Computed values

LaWF₆ (No. 225) was studied in DFT-HSE06, where its E_f equals -2.84 eV atom⁻¹.
Within optB88-vdW, ZrAuIn2 (P4/mmm) is found to have a min. optical phonon freq. at Γ (imag. as negative) of 53.72 cm-1.